DFT-PBEsol predicts that CrTiBr$_{5}$ (space group Immm) has a lowest Γ-point phonon frequency excluding acoustic modes (imaginary reported as negative) of -71.69 1/cm.
DFT-PBEsol gives SnPd4In (space group Cmmm) a lowest Γ-point phonon frequency excluding acoustic modes (imaginary reported as negative) of -42.21 1/cm.
DFT-PBEsol gives Ag$_{6}$Co (space group R$\bar{3}$) a lowest Γ-point phonon frequency excluding acoustic modes (imaginary reported as negative) of 94.47 1/cm.
SevenNet-0+D3(BJ) (machine-learned potential) predicts that SrCa$_{4}$MgSe$_{6}$ (space group C2/m) has a lowest Γ-point phonon frequency excluding acoustic modes (imaginary reported as negative) of 81.13 1/cm.
PET-OMAD-S (machine-learned potential) gives Zn$_{7}$STe$_{6}$ (space group R$\bar{3}$m) a lowest Γ-point phonon frequency excluding acoustic modes (imaginary reported as negative) of -96.01 1/cm.
PET-OMat-S (machine-learned potential) gives RuCo$_{3}$Ag (space group R3m) a lowest Γ-point phonon frequency excluding acoustic modes (imaginary reported as negative) of 60.41 1/cm.
DFT (r2SCAN) predicts that MnPt5Sb (space group P4/mmm) has a lowest Γ-point phonon frequency excluding acoustic modes (imaginary reported as negative) of 72.79 1/cm.
MACE-MPA-0 (machine-learned potential) predicts that La3Pd2O7 (space group I4/mmm) has a lowest Γ-point phonon frequency excluding acoustic modes (imaginary reported as negative) of -142.6 1/cm.
MACE-MPA-0 (machine-learned potential) predicts that Na$_{4}$CdZnSn$_{2}$ (space group C2/m) has a lowest Γ-point phonon frequency excluding acoustic modes (imaginary reported as negative) of 44.07 1/cm.
DFT-PBEsol predicts that Y$_{3}$Ni$_{3}$Sn (space group Cmcm) has a lowest Γ-point phonon frequency excluding acoustic modes (imaginary reported as negative) of 49.57 1/cm.
SevenNet-0 (machine-learned potential) predicts that Y$_{4}$GeSe$_{3}$ (space group P2/c) has a lowest Γ-point phonon frequency excluding acoustic modes (imaginary reported as negative) of 34.81 1/cm.
SOGGA gives rock-salt YN (space group Fm-3m) (+1.6% biaxial strain in the (110) plane, other dimensions held) a lowest Γ-point phonon frequency excluding acoustic modes (imaginary reported as negative) of 140.1 1/cm.
DFT-PBEsol predicts that Hf$_{4}$Ru$_{5}$Ga (space group P4/mmm) has a lowest Γ-point phonon frequency excluding acoustic modes (imaginary reported as negative) of 49.62 1/cm.
MACE-MPA-0 (machine-learned potential) gives CoRu$_{6}$ (space group R$\bar{3}$m) a lowest Γ-point phonon frequency excluding acoustic modes (imaginary reported as negative) of 66.93 1/cm.
DFT-PBEsol predicts that Pt$_{5}$Cu$_{3}$ (space group P4/mmm) has a lowest Γ-point phonon frequency excluding acoustic modes (imaginary reported as negative) of 47.29 1/cm.
rVV10 predicts that Sn$_{2}$GeSSe$_{5}$ (space group P3m1) has a lowest Γ-point phonon frequency excluding acoustic modes (imaginary reported as negative) of 19.08 1/cm.
DFT-PBEsol gives CrNi$_{3}$ (space group Pmmm) a lowest Γ-point phonon frequency excluding acoustic modes (imaginary reported as negative) of 152.1 1/cm.
PET-OMat-S (machine-learned potential) gives Sr$_{2}$Rh$_{2}$Pd (space group Immm) a lowest Γ-point phonon frequency excluding acoustic modes (imaginary reported as negative) of 77.16 1/cm.
MACE-MPA-0 (machine-learned potential) predicts that CuNi$_{5}$Mn$_{2}$ (space group I4/mmm) has a lowest Γ-point phonon frequency excluding acoustic modes (imaginary reported as negative) of 104.9 1/cm.
DFT-PBEsol predicts that Ti$_{2}$Mo$_{8}$AlNi (space group P$\bar{1}$) has a lowest Γ-point phonon frequency excluding acoustic modes (imaginary reported as negative) of 98.97 1/cm.
PET-OMat-S (machine-learned potential) predicts that Ba$_{2}$Pt$_{4}$In$_{3}$Ga (space group P$\bar{4}$m2) has a lowest Γ-point phonon frequency excluding acoustic modes (imaginary reported as negative) of -33.24 1/cm.
PET-OMat-S+D3(BJ) (machine-learned potential) predicts that Ba$_{2}$Ni$_{3}$O$_{8}$ (space group C2/m) has a lowest Γ-point phonon frequency excluding acoustic modes (imaginary reported as negative) of -242.9 1/cm.
Stillinger-Weber (force field) gives Cd$_{3}$Zn$_{2}$Te$_{5}$ (space group I$\bar{4}$m2) a lowest Γ-point phonon frequency excluding acoustic modes (imaginary reported as negative) of 37.10 1/cm.
vdW-DF3-opt1 gives CBrN (space group P4/nmm) a lowest Γ-point phonon frequency excluding acoustic modes (imaginary reported as negative) of 64.75 1/cm.
MACE-MPA-0 (machine-learned potential) predicts that Nb3TaCo4 (space group P4/mmm) (remark: doubtful: it relaxed to a cell whose proportions differ from the given one's by over 8%) has a lowest Γ-point phonon frequency excluding acoustic modes (imaginary reported as negative) of 52.35 1/cm.
DFT-PBEsol predicts that TiPt2Al5 (space group P2/m) has a lowest Γ-point phonon frequency excluding acoustic modes (imaginary reported as negative) of 57.39 1/cm.
PET-OMAD-S (machine-learned potential) gives Cu$_{4}$GeSb$_{3}$ (space group Pm$\bar{3}$m) a lowest Γ-point phonon frequency excluding acoustic modes (imaginary reported as negative) of -38.61 1/cm.
PET-OMat-S (machine-learned potential) predicts that FeRh$_{2}$Ga$_{3}$ (space group P4/mmm) has a lowest Γ-point phonon frequency excluding acoustic modes (imaginary reported as negative) of 85.86 1/cm.
MACE-MPA-0 (machine-learned potential) predicts that Au$_{2}$AsPSe$_{8}$ (space group P$\bar{4}$) (remark: doubtful: it relaxed to a cell whose proportions differ from the given one's by over 8%) has a lowest Γ-point phonon frequency excluding acoustic modes (imaginary reported as negative) of -33.19 1/cm.
PET-OMat-S (machine-learned potential) predicts that LuSc$_{3}$Ru$_{6}$Ni$_{2}$ (space group R3m) has a lowest Γ-point phonon frequency excluding acoustic modes (imaginary reported as negative) of 78.25 1/cm.
PET-OMat-S (machine-learned potential) predicts that YRuIn$_{5}$ (space group P4/mmm) has a lowest Γ-point phonon frequency excluding acoustic modes (imaginary reported as negative) of 65.52 1/cm.
DFT-PBEsol predicts that Tl$_{2}$NiH$_{4}$ (space group I4/mmm) has a lowest Γ-point phonon frequency excluding acoustic modes (imaginary reported as negative) of -92.01 1/cm.